DFT results

Sr3BCNCl2 [Pnma] / DFT (r2SCAN) / formation enthalpy -1.57 eV per atom
NbNiO₄ [#109] / r2SCAN+U / formation enthalpy -2.09 eV per atom
nickel(III) phosphate [#14] / r2SCAN+U / formation enthalpy -1.72 eV per atom
Sr2Ir5Ga4 [Fmmm] / DFT (r2SCAN) / formation enthalpy -0.55 eV per atom
FeYGe₂O₇ [#12] / r2SCAN+U / formation enthalpy -2.36 eV per atom
AuTaTi₂ [#123] / DFT (r2SCAN) / formation enthalpy -0.25 eV per atom
Pd12Cu3Au [P4/mmm] / DFT (r2SCAN) / formation enthalpy -0.06 eV per atom
MgZrNi2 [P4/mmm] / DFT (r2SCAN) / formation enthalpy -0.25 eV per atom
NaC₂O₃N₂H₃ [#11] / DFT (r2SCAN) / formation enthalpy -0.39 eV per atom
Ag₂MgLa₈ [#12] / DFT (r2SCAN) / formation enthalpy -0.10 eV per atom
Ir₂RhY₃ [#123] / DFT (r2SCAN) / formation enthalpy -0.87 eV per atom
Th₂RhBr₂ [#166] / r2SCAN+rVV10 / formation enthalpy -1.41 eV per atom